Calculated properties

ωB97M-V/SMD//B3LYP-D4 gives the first TS on the Si–N cleavage pathway for water attack on the SiBN model cluster Si(NH<sub>2</sub>)<sub>3</sub>-NHBH<sub>2</sub> in aqueous solution (3 further explicit waters, in pure water, associative path; at this point: Si-O forms) a Si(central)–N(leaving) Wiberg index of 0.71, a charge of the central Si in Knizia's intrinsic atomic orbital scheme of 1.76 e, a partial charge on the leaving nitrogen from intrinsic atomic orbital analysis of -0.95 e and a WBI(Si–O, forming) of 0.09. ωB97M-V/SMD//B3LYP-D4 predicts that the first transition state in the aqueous cleavage of the Si-N bond of Si(NH2)3-N(CH3)SiH3 (a cluster model of SiCN) by water (3 further explicit waters, in pure water, associative path; at this point: Si-O forms) has a Si(central)–N(leaving) Wiberg index of 0.75, a charge of the central Si in Knizia's intrinsic atomic orbital scheme of 1.73 e, a partial charge on the leaving nitrogen from intrinsic atomic orbital analysis of -1.02 e and a WBI(Si–O, forming) of 0.14.